- first transition state in the aqueous oxidation of the Si-Si bond of SiH(OH)2-SiH3 (a cluster model of silicon) by HO2⁻, 3 further explicit waters, etchant at 1 mol/L, multistep oxidation; at this point: Si-O forms: B3LYP-D4/C-PCM Si-Si distance (bond to the leaving group) 2.351 Å, magnitude of the imaginary frequency 82 cm-1, Si-O distance (forming bond) 2.225 Å, angle between the forming bond and the bond to the leaving group 79 degrees
- dhcp La (P6<sub>3</sub>/mmc), r2SCAN structure: HSE06 + Boltzmann transport with a constant relaxation time (remark: the same calculation in r2SCAN missed its lab check on Hall coefficients for a constant mean free path; the structure isn't fully relaxed; the lattice has imaginary phonons at 295 K in one or more functionals) ordinary weak-field Hall coefficient at 295 K (negative if electron-like) (field along a) 0.211 ×10⁻¹⁰ m³/C, ordinary weak-field Hall coefficient at 295 K (negative if electron-like) (field along c) -1.66 ×10⁻¹⁰ m³/C, ordinary weak-field Hall coefficient at 295 K (negative if electron-like) (averaged over directions) -0.413 ×10⁻¹⁰ m³/C
- aqueous cleavage of the Si-Si bond of Si(BH3⁻)(SiH3)(OH)-SiH3 (a cluster model of silicon with boron) by OH⁻, 3 further explicit waters, etchant at 1 mol/L, an alternative to the lowest path found, direct path with no adduct: r2SCAN-D4/SMD//B3LYP-D4 (remark: this method missed its lab check; continuum solvation is poor at so high a charge) Gibbs energy barrier at 25 °C (largest rise from the reactants or any minimum reached first) 75.3 kJ/mol
- a 2-atom Ir cluster on Si(100)-(2×1), with one OH and one H on each dimer, and every OH on the same side of the row, lowest form found, including any reaction with the surface: PBEsol (remark: the same calculation in r2SCAN+rVV10 missed its lab check; an atom lies within the surface; it reacts with the surface, and a lower structure may well be missing) binding energy per atom against isolated adatoms (positive if bound) 0.14 eV, energy per atom relative to the bulk metal 0.96 eV, binding energy per atom against free atoms (positive if bound) 7.41 eV
- NH<sub>2</sub>⁻ formation from Ge(NH<sub>2</sub>)<sub>2</sub> by gas-phase DEA with loss of neutral Ge(NH<sub>2</sub>): B2GP-PLYP-D3(BJ)//ωB97X-D3(BJ) (remark: not checked against measurements) thermochemical threshold energy at 0 K 2.94 eV
- melt-quenched amorphous InGaZnO<sub>4</sub> (quench rate 3 K/ps), O atom (bonded to 1 In and 2 Ga; to 2 In and 1 Ga without the defect; 2.91 Å from the defect) at interstitial H (charge -1; as a hydroxyl; nearest metals Ga at 2.2 Å, In at 2.5 Å, Zn at 2.6 Å, Ga at 2.7 Å and Ga at 2.8 Å): HSE06 on r2SCAN geometries (remark: such values missed their lab check; a learned potential made the glass; it may ionize in a larger cell; metals trap two of the electrons, and in HSE06 such forms are almost never as stable as charge +1; includes a lasting rearrangement of the glass) quadrupole coupling C_Q of ¹⁷O 5.47 MHz
- reaction CHCHCHCHCHO* + O* → CHCHCHCHCO* + OH* on the Rh(111) surface: r2SCAN+rVV10//rev-vdW-DF2 (remark: not checked against measurements; the slab's lower magnetic state isn't used) reaction energy (each species adsorbed separately) -0.18 eV
- GaN, O-F pair (O<sub>N</sub>–F<sub>N</sub>), in its lowest form at each charge: HSE06 (remark: not checked against measurements) lowest principal value of the elastic dipole (positive if it expands the crystal) (charge +1, Fermi level at the valence band top) -2.3 eV, middle principal value of the elastic dipole (positive if it expands the crystal) (charge +1, Fermi level at the valence band top) 9.2 eV, highest principal value of the elastic dipole (positive if it expands the crystal) (charge +1, Fermi level at the valence band top) 15.9 eV
- gaseous AlH2(OH)⁺, doublet, cation of: dihydrido(hydroxo)aluminium: ωB97X-D3(BJ) zero-point energy 0.581 eV, lowest harmonic wavenumber 188 cm-1, highest harmonic wavenumber 3995 cm-1
- interstitial H in amorphous Ga-Zn oxide (Ga:Zn = 1:2), 156-atom sample no. 4: HSE06 (relaxed in HSE06) + transition-state theory with r2SCAN prefactors (remark: a learned potential made the glass; the activation energy is too high, to judge by measurements) log10 of the defect's diffusivity in cm²/s (at 100 °C, Fermi level at the conduction band minimum, with trapping at charge -1) -18.9, log10 of the defect's diffusivity in cm²/s (at 200 °C, Fermi level at the conduction band minimum, with trapping at charge -1) -15.2, log10 of the defect's diffusivity in cm²/s (at 300 °C, Fermi level at the conduction band minimum, with trapping at charge -1) -12.8, log10 of the defect's diffusivity in cm²/s (at 400 °C, Fermi level at the conduction band minimum, with trapping at charge -1) -11.1
- GaP, vacancy-Ge pair (V<sub>Ga</sub>–Ge<sub>Ga</sub>), in the lowest form on its migration path: HSE06 (remark: not checked against measurements) relaxation volume (charge -2, Fermi level at the valence band top) -13.5 Å³, relaxation volume (charge -2, Fermi level at the conduction band bottom) -7.0 Å³
- baddeleyite-type HfO<sub>2</sub>, Si on the Hf site (Si<sub>Hf</sub>), charge -1, spin 1/2, about C1 symmetry, nucleus: O with 1 Si at 1.67 Å and 2 Hf at 2.11 to 2.19 Å, 1.67 Å from the atom with the most spin: r2SCAN on HSE06 geometries (remark: in a test radical the isotropic part was over 25% off the all-electron value) isotropic ¹⁷O hyperfine coupling a -64.8 MHz, axial ¹⁷O hyperfine coupling b (A∥ = a + 2b) -8.46 MHz
- AlAs, W on the Al site (W<sub>Al</sub>): r2SCAN distance from the W atom to its nearest neighbour, As (charge +1) 2.48 Å, displacement of the W atom from the lattice site (charge +1) 0.05 Å
- iridium adatom on cobalt (0001): transition-state theory on RPBE (remark: the same calculation in r2SCAN+rVV10 missed its lab check on barriers) rate per path of hopping in the easiest direction (25 °C) 5.6e+09 s⁻¹, rate per path of hopping in the easiest direction (100 °C) 1.8e+10 s⁻¹, rate per path of hopping in the easiest direction (250 °C) 6.8e+10 s⁻¹
- H interstitial in 1:1:4 (In:Ga:Zn) amorphous In-Ga-Zn oxide, 156-atom sample no. 4: HSE06 (relaxed in HSE06) + transition-state theory with r2SCAN prefactors (remark: a learned potential made the glass; the activation energy is too high, to judge by measurements) log10 of the defect's diffusivity in cm²/s (at 100 °C, Fermi level at the conduction band minimum, with trapping at charge -1) -15.8, log10 of the defect's diffusivity in cm²/s (at 200 °C, Fermi level at the conduction band minimum, with trapping at charge -1) -12.7, log10 of the defect's diffusivity in cm²/s (at 300 °C, Fermi level at the conduction band minimum, with trapping at charge -1) -10.8, log10 of the defect's diffusivity in cm²/s (at 400 °C, Fermi level at the conduction band minimum, with trapping at charge -1) -9.4
- TiN, vacancy-F pair (V<sub>N</sub>–F<sub>N</sub>), in the lowest form on its migration path: RPBE (remark: a rival form or path lies close; not checked against measurements) lowest principal value of the elastic dipole (positive if it expands the crystal) 6.9 eV, middle principal value of the elastic dipole (positive if it expands the crystal) 8.3 eV, highest principal value of the elastic dipole (positive if it expands the crystal) 9.3 eV
- GaAs (space group F-43m) doped with 3.4×10²⁰ cm⁻³ Sn occupying 1.56% of the Ga sublattice, periodic array of neutral dopants, at the undoped r2SCAN lattice, no spin-orbit coupling: TASK on r2SCAN geometries (remark: the same calculation in HSE06 missed its lab check; the Fermi level is uncertain; the sampled k-points may miss some valleys) Fermi level above the valence band edge 2.054 eV, rise of the absorption edge 0.564 eV
- rock salt Zn0.67Mg0.33O with uncompensated vacancies on 2.08% of the O sites, stress-free, one quasi-random Zn32Mg16O47 cell: r2SCAN+rVV10 mean Bader charge of Zn 1.28 e, mean Bader charge of Mg 1.75 e, mean Bader charge of O -1.47 e
- the gas-phase ion-pair formation e⁻ + SnMe3(CF3) → SnMe3⁺ + CF3⁻ + e⁻: B2GP-PLYP-D3(BJ)//ωB97X-D3(BJ) (remark: not checked against measurements) thermochemical threshold energy at 0 K 7.64 eV
- gas-phase dissociation BH2(NEt2) → BH(NEt2) + H: PBE0-D3(BJ)//ωB97X-D3(BJ) (remark: not checked against measurements) bond dissociation energy at 0 K 4.33 eV
- amorphous Al<sub>2</sub>O<sub>3</sub> with 7.2 OH/nm², reaction [C4H10O3P]* + Mo(CO)6 → [C4H10O3P]Mo(CO)5* + CO at a full inhibitor layer of butylphosphonic acid (bound by BuPO3H2 + OH* → PC4H10O3* + H2O; 5.4 per nm²), 1.11 nm² cell: optB88-vdW//r2SCAN+rVV10 (remark: not checked against measurements; one patch of a glass that a learned potential made; the reference layer relaxed to a lower form; the slab has a lower form) reaction energy (from the separated reactants to the separated products) 1.25 eV
- bare W(110), surface W atom (bonded to 10 W, and to C and O of the adsorbate; 0.1 Å above the adsorbate-free surface's top heavy atom; one of 3 alike) beside the adsorbed product of the step Ru(dmbd)(CO)3 → Ru(dmbd)(CO)2* + CO* (dmbd = 2,3-dimethylbutadiene), coverage 0.88 per nm²: PBEsol ΔSCF on r2SCAN+rVV10 geometries (remark: its lab check passed, but had no case like this; the product may have lower forms) core-level W 4f7/2 binding energy (from the Fermi level, calibrated to one measured line) 31.33 eV, core-level W 4f7/2 binding-energy shift (relative to the substrate's own line) -0.06 eV
- bare (100) face of Ge with tilted dimers in p(2×2) periodicity, recoil ejection of Ge from the surface, kick 25° from the outward normal at a random open azimuth to the Ge atom, which has 3 Ge-Ge bonds to the surface and is outermost, 1.28 nm² cell at 0 K: RPBE on r2SCAN geometries (remark: the same calculation in r2SCAN missed its lab check on differences between elements' cohesive energies) frozen-atom removal energy (to take neutral Ge far away with every atom frozen) 4.39 eV
- the gas-phase dissociation WOCl4 → WCl4 + O: r2SCAN-D4//ωB97X-D3(BJ) (remark: not checked against measurements) bond dissociation energy at 0 K 6.37 eV